According to G0W0@ωB97X-D3(BJ)//ωB97X-D3(BJ), gaseous ReF4 (name: rhenium tetrafluoride) (remark: not checked against measurements) has a binding energy of occupied level 1, counted from the highest, with levels of like energy grouped of 11.1 eV, a binding energy of occupied level 2, counted from the highest, with levels of like energy grouped of 12.6 eV, a binding energy of occupied level 3, counted from the highest, with levels of like energy grouped of 14.7 eV, a binding energy of occupied level 4, counted from the highest, with levels of like energy grouped of 15.1 eV, a binding energy of occupied level 5, counted from the highest, with levels of like energy grouped of 15.4 eV and a binding energy of occupied level 6, counted from the highest, with levels of like energy grouped of 15.6 eV.
At the G0W0@ωB97X-D3(BJ)//ωB97X-D3(BJ) level, gaseous Ir(SiH3)(CO)4 (name: tetracarbonyl(silyl)iridium) (remark: not checked against measurements) shows a binding energy of occupied level 1, counted from the highest, with levels of like energy grouped of 9.1 eV, a binding energy of occupied level 2, counted from the highest, with levels of like energy grouped of 10.3 eV, a binding energy of occupied level 3, counted from the highest, with levels of like energy grouped of 11.0 eV, a binding energy of occupied level 4, counted from the highest, with levels of like energy grouped of 12.4 eV, a binding energy of occupied level 5, counted from the highest, with levels of like energy grouped of 16.1 eV and a binding energy of occupied level 6, counted from the highest, with levels of like energy grouped of 16.4 eV.
According to G0W0@ωB97X-D3(BJ)//ωB97X-D3(BJ), gaseous BH(OEt) (name: ethoxohydridoboron) (remark: not checked against measurements) has a binding energy of occupied level 1, counted from the highest, with levels of like energy grouped of 8.0 eV, a binding energy of occupied level 2, counted from the highest, with levels of like energy grouped of 12.2 eV, a binding energy of occupied level 3, counted from the highest, with levels of like energy grouped of 12.6 eV, a binding energy of occupied level 4, counted from the highest, with levels of like energy grouped of 12.8 eV, a binding energy of occupied level 5, counted from the highest, with levels of like energy grouped of 13.7 eV and a binding energy of occupied level 6, counted from the highest, with levels of like energy grouped of 14.0 eV.
At the G0W0@ωB97X-D3(BJ)//ωB97X-D3(BJ) level, gaseous Ge(CH2SiMe3)Cl3 (name: trichloro(trimethylsilylmethyl)germane) shows a binding energy of occupied level 1, counted from the highest, with levels of like energy grouped of 10.9 eV, a binding energy of occupied level 2, counted from the highest, with levels of like energy grouped of 11.3 eV, a binding energy of occupied level 3, counted from the highest, with levels of like energy grouped of 11.7 eV, a binding energy of occupied level 4, counted from the highest, with levels of like energy grouped of 12.1 eV, a binding energy of occupied level 5, counted from the highest, with levels of like energy grouped of 12.3 eV and a binding energy of occupied level 6, counted from the highest, with levels of like energy grouped of 13.6 eV.
According to G0W0@ωB97X-D3(BJ)//ωB97X-D3(BJ), gaseous Co(acac)(CO) (name: (acetylacetonato)(carbonyl)cobalt) (remark: not checked against measurements) has a binding energy of occupied level 1, counted from the highest, with levels of like energy grouped of 7.7 eV, a binding energy of occupied level 2, counted from the highest, with levels of like energy grouped of 8.0 eV, a binding energy of occupied level 3, counted from the highest, with levels of like energy grouped of 8.1 eV, a binding energy of occupied level 4, counted from the highest, with levels of like energy grouped of 8.2 eV, a binding energy of occupied level 5, counted from the highest, with levels of like energy grouped of 8.5 eV and a binding energy of occupied level 6, counted from the highest, with levels of like energy grouped of 8.6 eV.
At the G0W0@ωB97X-D3(BJ)//ωB97X-D3(BJ) level, gaseous RhBr2 (name: rhodium dibromide) (remark: not checked against measurements) shows a binding energy of occupied level 1, counted from the highest, with levels of like energy grouped of 10.1 eV, a binding energy of occupied level 2, counted from the highest, with levels of like energy grouped of 10.3 eV, a binding energy of occupied level 3, counted from the highest, with levels of like energy grouped of 10.6 eV, a binding energy of occupied level 4, counted from the highest, with levels of like energy grouped of 10.7 eV, a binding energy of occupied level 5, counted from the highest, with levels of like energy grouped of 11.3 eV and a binding energy of occupied level 6, counted from the highest, with levels of like energy grouped of 11.3 eV.
At the G0W0@ωB97X-D3(BJ)//ωB97X-D3(BJ) level, gaseous n-C4H10 (name: butane) shows a binding energy of occupied level 1, counted from the highest, with levels of like energy grouped of 11.8 eV, a binding energy of occupied level 2, counted from the highest, with levels of like energy grouped of 12.0 eV, a binding energy of occupied level 3, counted from the highest, with levels of like energy grouped of 12.1 eV, a binding energy of occupied level 4, counted from the highest, with levels of like energy grouped of 12.8 eV, a binding energy of occupied level 5, counted from the highest, with levels of like energy grouped of 13.3 eV and a binding energy of occupied level 6, counted from the highest, with levels of like energy grouped of 14.6 eV.
According to G0W0@ωB97X-D3(BJ)//ωB97X-D3(BJ), gaseous InH2(SMe) (name: dihydrido(methanethiolato)indium) has a binding energy of occupied level 1, counted from the highest, with levels of like energy grouped of 9.1 eV.
At the G0W0@ωB97X-D3(BJ)//ωB97X-D3(BJ) level, gaseous GeBr2I (name: dibromoiodogermyl radical) (remark: not checked against measurements) shows a binding energy of occupied level 1, counted from the highest, with levels of like energy grouped of 9.0 eV, a binding energy of occupied level 2, counted from the highest, with levels of like energy grouped of 10.2 eV, a binding energy of occupied level 3, counted from the highest, with levels of like energy grouped of 10.4 eV, a binding energy of occupied level 4, counted from the highest, with levels of like energy grouped of 10.9 eV, a binding energy of occupied level 5, counted from the highest, with levels of like energy grouped of 11.1 eV and a binding energy of occupied level 6, counted from the highest, with levels of like energy grouped of 11.3 eV.
According to G0W0@ωB97X-D3(BJ)//ωB97X-D3(BJ), gaseous Rh(Me-amd)2 (name: bis(N,N'-dimethylacetamidinato)rhodium) (remark: not checked against measurements) has a binding energy of occupied level 1, counted from the highest, with levels of like energy grouped of 6.7 eV, a binding energy of occupied level 2, counted from the highest, with levels of like energy grouped of 6.7 eV, a binding energy of occupied level 3, counted from the highest, with levels of like energy grouped of 6.7 eV, a binding energy of occupied level 4, counted from the highest, with levels of like energy grouped of 7.2 eV, a binding energy of occupied level 5, counted from the highest, with levels of like energy grouped of 7.2 eV and a binding energy of occupied level 6, counted from the highest, with levels of like energy grouped of 7.3 eV.
According to G0W0@ωB97X-D3(BJ)//ωB97X-D3(BJ), gaseous RhS (name: rhodium monosulfide) (remark: not checked against measurements) has a binding energy of occupied level 1, counted from the highest, with levels of like energy grouped of 8.1 eV, a binding energy of occupied level 2, counted from the highest, with levels of like energy grouped of 8.5 eV, a binding energy of occupied level 3, counted from the highest, with levels of like energy grouped of 8.7 eV, a binding energy of occupied level 4, counted from the highest, with levels of like energy grouped of 9.3 eV, a binding energy of occupied level 5, counted from the highest, with levels of like energy grouped of 9.8 eV and a binding energy of occupied level 6, counted from the highest, with levels of like energy grouped of 11.0 eV.